Calculations on a (11-20) film of molybdenum monophosphide (about 10 Å thick, with carbon in place of the outermost phosphorus) with PBE yield an average nearest-neighbor distance ⟨d_NN⟩ of 2.285 angstrom, a geometric thickness (center to center of the outermost atoms) of 7.537 angstrom and a minimum distance d_min from a substitution site to any atom in the rest of the slab of 2.056 angstrom.

Calculations on ordered Hf0.5Zr0.5Si0.5Ge0.5 (1 0 0) (space group Pmn21, no. 31) (3.8 Å thick film) with PBEsol yield an average nearest-neighbor distance ⟨d_NN⟩ of 2.606 angstrom, a vertical distance between the film's topmost and bottommost nuclei of 2.357 angstrom and a shortest interatomic distance of 2.507 angstrom.

With PBEsol, we obtain for MnRuP2 (1 0 0) (space group Pmn21, no. 31) (8.9 Å thick film) (remark: doubtful) an average nearest-neighbor distance ⟨d_NN⟩ of 2.238 angstrom, a vertical distance between the film's topmost and bottommost nuclei of 7.524 angstrom and a shortest interatomic distance of 2.133 angstrom.

With PBEsol, we obtain for ordered CsK0.5Rb0.5S3 (0 1 0) (space group Cm, no. 8) (7.6 Å thick film) an average nearest-neighbor distance ⟨d_NN⟩ of 2.537 angstrom, a vertical distance between the film's topmost and bottommost nuclei of 6.859 angstrom and a shortest interatomic distance of 2.058 angstrom.

Calculations on B2 cobalt monoaluminide (1 1 0) (space group Pm-3m, no. 221) (12.1 Å thick film) with PBE yield an average nearest-neighbor distance ⟨d_NN⟩ of 2.440 angstrom, a vertical distance between the film's topmost and bottommost nuclei of 10.29 angstrom and a shortest interatomic distance of 2.398 angstrom.

Calculations on the (110) surface of RuIrCo3 (space group I4mm) (3.7 Å film) with PBEsol yield an average nearest-neighbor distance ⟨d_NN⟩ of 2.356 angstrom, a vertical distance between the film's topmost and bottommost nuclei of 1.788 angstrom and a shortest interatomic distance of 2.289 angstrom.

Calculations on the (10-10) surface of nickeline (NiAs) (space group P63/mmc) (12.5 Å film) with r2SCAN yield an average nearest-neighbor distance ⟨d_NN⟩ of 2.381 angstrom, a vertical distance between the film's topmost and bottommost nuclei of 11.19 angstrom and a shortest interatomic distance of 2.349 angstrom.

Calculations on the (010) surface of Pb5S4Se (space group Immm) (8.9 Å film) with PBEsol yield an average nearest-neighbor distance ⟨d_NN⟩ of 2.875 angstrom, a vertical distance between the film's topmost and bottommost nuclei of 5.991 angstrom and a shortest interatomic distance of 2.836 angstrom.

Calculations on the (11-20) surface of Al2CO (space group P-6m2) (10.4 Å film) with PBE yield an average nearest-neighbor distance ⟨d_NN⟩ of 1.950 angstrom, a vertical distance between the film's topmost and bottommost nuclei of 8.979 angstrom and a shortest interatomic distance of 1.889 angstrom.

With PBE, we obtain for D019 MoCo3 (0001) (8.2 Å thick film) an average nearest-neighbor distance ⟨d_NN⟩ of 2.456 angstrom, a vertical distance between the film's topmost and bottommost nuclei of 6.077 angstrom and a shortest interatomic distance of 2.452 angstrom.

With LDA, we obtain for niobium monophosphide (1 1 0) (space group I41md, no. 109) (5.8 Å thick film) an average nearest-neighbor distance ⟨d_NN⟩ of 2.438 angstrom, a vertical distance between the film's topmost and bottommost nuclei of 4.725 angstrom and a shortest interatomic distance of 2.350 angstrom.

With PBEsol, we obtain for NaSbTe2 (11-20) (space group P3m1, no. 156) (15.6 Å thick film) (remark: doubtful: the cells may differ in a second way, such as a distortion that only some of them made, so their differences needn't come from the stated change) an average nearest-neighbor distance ⟨d_NN⟩ of 2.847 angstrom and a shortest interatomic distance of 2.723 angstrom.

Calculations on BaAgBi (11-20) (space group P63/mmc, no. 194) (7.4 Å thick film) with r2SCAN yield an average nearest-neighbor distance ⟨d_NN⟩ of 3.025 angstrom, a vertical distance between the film's topmost and bottommost nuclei of 5.353 angstrom and a shortest interatomic distance of 2.769 angstrom.

With PBE, we obtain for Al2GaP2As (11-20) (space group P3m1, no. 156) (7.9 Å thick film) an average nearest-neighbor distance ⟨d_NN⟩ of 2.369 angstrom, a vertical distance between the film's topmost and bottommost nuclei of 6.652 angstrom and a shortest interatomic distance of 2.333 angstrom.

With PBE+D3(BJ), we obtain for a sheet of HfVSe2Te2 (space group Pm) (2 layers) an average nearest-neighbor distance ⟨d_NN⟩ of 2.620 angstrom, a geometric thickness (center to center of the outermost atoms) of 9.777 angstrom and an average interlayer distance d of 6.332 angstrom.

Calculations on a sheet of alpha-germanium(II) selenide (3 monolayers) with rev-vdW-DF2 yield an average nearest-neighbor distance ⟨d_NN⟩ of 2.564 angstrom, a geometric thickness (center to center of the outermost atoms) of 13.68 angstrom and an average interlayer distance d of 5.547 angstrom.

Calculations on zinc silicon nitride (11-20) (space group R-3m, no. 166) (7.1 Å thick film) with PBEsol yield an average nearest-neighbor distance ⟨d_NN⟩ of 1.904 angstrom, a vertical distance between the film's topmost and bottommost nuclei of 5.779 angstrom and a shortest interatomic distance of 1.816 angstrom.

Calculations on the (010) surface of Bi2Sb2SeTe5 (space group Cm) (8.6 Å film) with PBEsol yield an average nearest-neighbor distance ⟨d_NN⟩ of 2.813 angstrom, a vertical distance between the film's topmost and bottommost nuclei of 6.851 angstrom and a shortest interatomic distance of 2.630 angstrom.

With PBEsol, we obtain for Hf2W2N5 (0 1 0) (space group C2/m, no. 12) (6.4 Å thick film) an average nearest-neighbor distance ⟨d_NN⟩ of 2.050 angstrom, a vertical distance between the film's topmost and bottommost nuclei of 4.633 angstrom and a shortest interatomic distance of 1.919 angstrom.

With PBE, we obtain for NiAs-type chromium monoantimonide (10-10) (10.4 Å thick film) an average nearest-neighbor distance ⟨d_NN⟩ of 2.729 angstrom, a vertical distance between the film's topmost and bottommost nuclei of 9.291 angstrom and a shortest interatomic distance of 2.719 angstrom.

With PBEsol, we obtain for La2ScAlO6 (11-20) (space group R-3, no. 148) (11.1 Å thick film) an average nearest-neighbor distance ⟨d_NN⟩ of 2.001 angstrom, a vertical distance between the film's topmost and bottommost nuclei of 10.26 angstrom and a shortest interatomic distance of 1.823 angstrom.

With PBE, we obtain for the (10-10) surface of LiC6 (space group P6/mmm) (3.7 Å film) an average nearest-neighbor distance ⟨d_NN⟩ of 1.474 angstrom, a vertical distance between the film's topmost and bottommost nuclei of 2.358 angstrom and a shortest interatomic distance of 1.291 angstrom.

With PBEsol, we obtain for HfSiO (1 0 0) (space group P4/nmm, no. 129) (6.5 Å thick film) an average nearest-neighbor distance ⟨d_NN⟩ of 2.208 angstrom, a vertical distance between the film's topmost and bottommost nuclei of 5.428 angstrom and a shortest interatomic distance of 2.003 angstrom.

With PBEsol, we obtain for ordered In0.75Ga0.25As (0 1 0) (space group Cm, no. 8) (4.2 Å thick film) an average nearest-neighbor distance ⟨d_NN⟩ of 2.502 angstrom, a vertical distance between the film's topmost and bottommost nuclei of 2.964 angstrom and a shortest interatomic distance of 2.396 angstrom.

Calculations on bcc molybdenum (1 1 0) (15.4 Å thick film) with LDA yield an average nearest-neighbor distance ⟨d_NN⟩ of 2.646 angstrom, a vertical distance between the film's topmost and bottommost nuclei of 13.03 angstrom and a shortest interatomic distance of 2.611 angstrom.

Calculations on ordered Ga0.8Al0.2Sb (1 0 0) (space group Imm2, no. 44) (4.4 Å thick film) with r2SCAN yield an average nearest-neighbor distance ⟨d_NN⟩ of 2.607 angstrom, a vertical distance between the film's topmost and bottommost nuclei of 2.744 angstrom and a shortest interatomic distance of 2.602 angstrom.

With PBEsol, we obtain for the (11-20) surface of BiSb (space group R3m) (11.1 Å film) an average nearest-neighbor distance ⟨d_NN⟩ of 2.908 angstrom, a vertical distance between the film's topmost and bottommost nuclei of 8.624 angstrom and a shortest interatomic distance of 2.815 angstrom.

With PBEsol, we obtain for ordered Mg0.5Zn0.5O (1 0 0) (space group Pmn21, no. 31) (6.5 Å thick film) an average nearest-neighbor distance ⟨d_NN⟩ of 1.908 angstrom, a vertical distance between the film's topmost and bottommost nuclei of 4.962 angstrom and a shortest interatomic distance of 1.870 angstrom.

Calculations on ordered Cd0.5Hg0.5S0.5Te0.5 (11-20) (space group R3m, no. 160) (4.4 Å thick film) with PBEsol yield an average nearest-neighbor distance ⟨d_NN⟩ of 2.535 angstrom, a vertical distance between the film's topmost and bottommost nuclei of 3.025 angstrom and a shortest interatomic distance of 2.466 angstrom.

With PBEsol, we obtain for a (11-20) film of yttrium diboride (about 12 Å thick, with hafnium in place of the outermost yttrium) an average nearest-neighbor distance ⟨d_NN⟩ of 2.056 angstrom, a geometric thickness (center to center of the outermost atoms) of 9.536 angstrom and a minimum distance d_min from a substitution site to any atom in the rest of the slab of 2.564 angstrom.

With PBE, we obtain for Ni2Ga3 (0001) (space group P-3m1, no. 164) (4.9 Å thick film) an average nearest-neighbor distance ⟨d_NN⟩ of 2.502 angstrom, a vertical distance between the film's topmost and bottommost nuclei of 3.423 angstrom and a shortest interatomic distance of 2.492 angstrom.

With PBEsol, we obtain for the (110) surface of Pb4TeSSe2 (space group P4mm) (12.3 Å film) an average nearest-neighbor distance ⟨d_NN⟩ of 2.843 angstrom, a vertical distance between the film's topmost and bottommost nuclei of 9.954 angstrom and a shortest interatomic distance of 2.694 angstrom.